{"formula": "LiZr2N3", "sg": "R3m", "xc": "r2SCAN meta-GGA", "effective static dielectric constant seen by a point charge": 29.2}
{"formula": "SrMgCdP2", "sg": "P21/c", "xc": "DFT (PBEsol)", "effective static dielectric constant seen by a point charge": 16.4}
{"formula": "InAl4Sb5", "sg": "Imm2", "xc": "r²SCAN+rVV10", "effective static dielectric constant seen by a point charge": 12.3}
{"formula": "diyttrium triselenide", "sg": "C2/c", "xc": "r²SCAN+rVV10", "effective static dielectric constant seen by a point charge": 16.1}
{"formula": "CuAl3P2Se2", "sg": "P-4m2", "xc": "r2SCAN meta-GGA", "effective static dielectric constant seen by a point charge": 9.2}
{"formula": "Li3InSb2", "sg": "I-42d", "xc": "r²SCAN+rVV10", "effective static dielectric constant seen by a point charge": 16.3}
{"formula": "Li2Ca6Mg3ZrS12", "sg": "C2/m", "xc": "r2SCAN meta-GGA", "effective static dielectric constant seen by a point charge": 15.3}
{"formula": "Ba2ZrTiS6", "sg": "Pc", "xc": "r²SCAN+rVV10", "effective static dielectric constant seen by a point charge": 145.4}
{"formula": "Li12Cu10Te11", "sg": "P1", "xc": "r²SCAN+rVV10", "effective static dielectric constant seen by a point charge": 14.1}
{"formula": "BaV2WO6", "sg": "Amm2", "xc": "r2SCAN meta-GGA", "effective static dielectric constant seen by a point charge": 11.8}
{"formula": "Li2MgZnP2", "sg": "I-42d", "xc": "r2SCAN meta-GGA", "effective static dielectric constant seen by a point charge": 13.0}
{"formula": "Ge2SeS", "sg": "R3m", "xc": "r²SCAN+rVV10", "effective static dielectric constant seen by a point charge": 51.9}
{"formula": "GaSi4C4N", "sg": "C2", "xc": "r2SCAN meta-GGA", "effective static dielectric constant seen by a point charge": 10.1}
{"formula": "rhombohedral GeSe", "sg": "R3m", "xc": "r²SCAN+rVV10", "effective static dielectric constant seen by a point charge": 56.8}